amorphous InGaZnO4 of low density (5.24 g/cm³), 24 Zn atoms, defect-free, quenched sample 6
functional: r2SCAN
remark: not checked against measurements; a learned potential made the glass
standard deviation of the initial-state Zn 1s core-level shift across atoms: 0.39 eV
min. Zn 1s ΔEB (initial state, vs. mean): -0.60 eV
max. initial-state Zn 1s BE shift (vs. the mean of these Zn atoms): 1.26 eV

pristine Mo(110), MoOCl4 adsorbed on a full inhibitor layer of acetylacetone (enol) (bound by Hacac → C5H7O2* + ½ H2; 3.3 per nm²), less one molecule per cell,, 1.54 nm² supercell, gas pressure 10 Pa
functional: transition-state theory on rev-vdW-DF2//r²SCAN+rVV10
remark: not checked against measurements; with estimated vibrations
log10 θ_mol,eq (fractional, non-reactive) at 400 °C: 0.0